Simulation summary

DFT-PBE run on AgCoCu2 (C2/m, No. 12), biaxial ε_∥ = +2%, (001) plane finished: density of states N(E) averaged over approximately E_F ± 0.2 eV = 0.885 states/eV per atom, mean Fermi velocity ⟨v_F⟩ = 2.850 10⁵ m/s, spin polarisation in the vicinity of the Fermi level = -63.07 %, maximum atom-resolved spin moment = 1.605 Bohr magnetons, E(ε) − E(0) = 4.405 meV atom⁻¹, average of the two in-plane principal stresses (tension taken as positive) = 2.773 GPa
PET-MAD-S 1.6 (machine-learned potential) run on CdPb5Te6 (C2/m, No. 12) finished: volume = 33.9 A^3/atom
DFT-PBEsol run on F3HgNi (Pm-3m, No. 221) finished: density of states N(E) averaged over approximately E_F ± 0.2 eV = 0.521 states/eV per atom, spin polarisation in the vicinity of the Fermi level = -11.17 %, maximum atom-resolved spin moment = 1.675 Bohr magnetons
DFT-PBEsol run on RuCo5 (C2/m), -3% biaxial strain in the (100) plane, other dimensions held finished: density of states N(E) averaged over approximately E_F ± 0.2 eV = 1.519 states/eV per atom, spin polarisation in the vicinity of the Fermi level = -15.21 %, maximum atom-resolved spin moment = 1.367 Bohr magnetons, E(ε) − E(0) = 37.80 meV atom⁻¹, average of the two in-plane principal stresses (tension taken as positive) = -19.95 GPa
MACE-MPA-0 (machine-learned potential) run on CoO6TiY2 (P4/mmm, No. 123) (remark: without LO-TO splitting) finished: highest-frequency Γ mode without LO–TO splitting = 678 cm⁻¹
DFT-PBEsol run on NiCuIn3 (P3m1), -1% uniaxial strain along [1-100] finished: lattice parameter a = 4.408 angstrom, lattice constant c = 5.279 angstrom, crystallographic density D_x = 8.658 g/cm^3, mean nearest-neighbor separation = 2.625 angstrom, distance from copper to the closest atom in its first coordination shell = 2.633 angstrom, longest Cu bond length in the first coordination shell = 2.973 angstrom
DFT-PBE run on HfSe2, nanosheet finished: theoretical min. direct gap = 1.442 eV
PW91 run on Nb2SeTe3, nanosheet, uniaxial Δa/a_0 = +0.8%, with a the shortest lattice vector finished: WF = 5.14 eV